Formula & Symmetry & Functional & Result \\
\hline
SnRh8Sb2 & Immm, no. 71 & DFT-r2SCAN & spectral reflectance R(λ) at 450 nm 62 %; spectral reflectance R(λ) at 550 nm 64 %; spectral reflectance R(λ) at 633 nm 68 %; spectral reflectance R(λ) at 650 nm 68 % \\
In5CuCa6 & Cmmm, no. 65 & DFT-r2SCAN & volume 27.3 A^3/atom \\
LiInP2Se6 & C2 & r²SCAN+rVV10 shifted to the HSE06 gap & refractive index at 589 nm normal to the ab plane 2.56; n (E ∥ b, λ = 589 nm) 3.04; n (E ∥ a, λ = 589 nm) 3.04 \\
Nb4InC2Bi & P-6m2 & DFT-r2SCAN & minimum Nb–C interatomic distance 2.21 angstrom; minimum Nb–Bi interatomic distance 3.01 angstrom; minimum Nb–In interatomic distance 3.03 angstrom \\
In2PbI2Cl2 & C2/m, no. 12 & r²SCAN+rVV10 & volume 34.8 A^3/atom \\
CrInNa2F8 & Cmmm, no. 65 & r²SCAN+U & volume 13.4 A^3/atom \\
TiTa5W2 & I4/mmm & DFT-r2SCAN & ρλ along the worst axis 10.2 ×10⁻¹⁶ Ω m² \\
YAgIn & P-6m2 & DFT-r2SCAN & formation energy from the elements -0.50 eV per atom \\